optB88-vdW//rev-vdW-DF2 run on H2 adsorbed on Ru(10-15) precovered with 1.8 dmbd per nm², 1.69 nm² cell, dmbd: 2,3-dimethylbutadiene (remark: the same calculation in rev-vdW-DF2 missed its lab check on clean surfaces; an adsorbed state may be short-lived; it may split as it lands; the clean surface's cell may differ in width) finished: E_ads − E_ads(clean surface), positive if weaker = 0.07 eV
B2GP-PLYP-D3(BJ)//ωB97X-D3(BJ) run on the gas-phase dissociative ionization e⁻ + Hf(allyl)(NMe2)3 → Hf(NMe2)3⁺ + allyl + 2 e⁻ (remark: not checked against measurements) finished: thermochemical threshold E_th(0 K) = 8.23 eV
transition-state theory on HSE06-D3(BJ)//r2SCAN+rVV10 run on clean monoclinic HfO2(-111), reaction TiCl4 → TiCl3* + Cl* (dissociative adsorption), 1.31 nm² cell (remark: r2SCAN+rVV10 missed its lab check on barriers) finished: log10 of the first-order rate constant in s⁻¹ for barrier crossing from the adsorbed state at 100 °C = 7.7, log10 of the first-order rate constant in s⁻¹ for barrier crossing from the adsorbed state at 200 °C = 8.7, log10 of the first-order rate constant in s⁻¹ for barrier crossing from the adsorbed state at 300 °C = 9.3, log10 of the first-order rate constant in s⁻¹ for barrier crossing from the adsorbed state at 400 °C = 9.7
ωB97M(2) with measured sublimation enthalpies and rev-vdW-DF2's formation energy of the solid run on reaction Ni(CH2CHCH2)2(g) + 2 SiH2I2(g) → NiSi(s) + SiI4(g) + 2 C2H4(g) + C2H2(g) + 2 H2(g) (remark: the same calculation in ωB97M-V missed its lab check) finished: heat of reaction at 298 K (ΔH) = 1.50 eV
r2SCAN run on zinc and titanium co-doped AlN, hexagonal BN-like polymorph with planarity enforced, 8.33% and 8.33% of cation sites respectively, clamped to the wurtzite phase's (0001) plane at -1% biaxial strain, one quasi-random Al40Zn4Ti4N48 cell (remark: not checked against measurements) finished: a-axis lattice parameter = 3.110 Å, c-axis length = 4.539 Å
ωB97M-V/SMD//B3LYP-D4 with 12 explicit outer waters run on the aqueous equilibrium [TaO(C3H2O4)(OH)2(H2O)]⁻ + C3H4O4 ⇌ [Ta(C3H2O4)(C3H3O4)(OH)3]⁻ + H2O, ligand, in any protonation state: malonate (remark: not checked against measurements, and ωB97M-V/SMD's mean absolute error on binding constants is 2.5 log units) finished: log10 equilibrium constant (25 °C) = 2.7, standard Gibbs free energy of reaction at 25 °C = -15.6 kJ/mol
r2SCAN with semicore states run on amorphous In-Ga-Zn-O (In:Ga:Zn = 2:1:3), O atom (bonded to 1 In, 1 Ga and 1 Zn at 1.81 to 2.12 Å), defect-free, quenched sample 7 (remark: such values missed their lab check; a learned potential made the glass) finished: ¹⁷O quadrupole coupling constant (C_Q) = 5.52 MHz
HSE06 on r2SCAN geometries run on amorphous In-Ga-Zn-O (In:Ga:Zn = 3:1:1), In atom (bonded to 5 O; 2.75 Å from the defect) at interstitial H (charge +1; as a hydroxyl; nearest metals Zn at 2.3 Å, Zn at 2.5 Å, In at 2.6 Å, In at 2.8 Å and In at 2.8 Å) (remark: such values missed their lab check, which had only other elements; a learned potential made the glass; includes a lasting rearrangement of the glass) finished: C_Q (e²qQ/h) of ¹¹⁵In = 170 MHz
rev-vdW-DF2 run on the reaction HfF4* + H* → HfF3* + HF* on Si-terminated HfSi(210) (axes b < c < a) (remark: this method missed its lab check) finished: reaction barrier referenced to the separately adsorbed reactants = 2.16 eV
r2SCAN run on zirconium (Zr) [No. 194], F–vacancy complex, F next to 5 Zr finished: ħω_min of the three F normal modes (frozen host) = 28 meV, F vibrational energy ħω (middle of three modes, frozen host lattice) = 37 meV, highest vibrational mode energy ħω of F (host atoms fixed) = 37 meV
DD-r2SCAN run on hafnon (hafnium orthosilicate), Sb at the Hf position, net spin 0 μB at charge +1 and 1 μB at charge 0 (remark: one charge is never the lowest (negative U)) finished: donor level (+/0) above E_v = 4.12 eV, donor level (+/0) below E_c = 4.47 eV
r2SCAN run on amorphous In-Ga-Zn-O (In:Ga:Zn = 2:1:1), O atom (bonded to 2 In and 1 Ga; 2.23 Å from the defect) at an O vacancy (charge +2; the missing O was bonded to 3 In and 1 Ga; nearest metals In at 2.2 Å, In at 2.3 Å, Ga at 2.4 Å, In at 2.5 Å and In at 3.3 Å) (remark: not checked against measurements; a learned potential made the glass; without the cell's charged background, about 0.2 eV higher per unit of positive charge; with the core hole its sign may differ) finished: initial-state O 1s core-level binding energy shift relative to the O average in the defect-free film = 0.43 eV, initial-state O 1s core-level binding energy shift relative to the same atom in the defect-free structure = 0.63 eV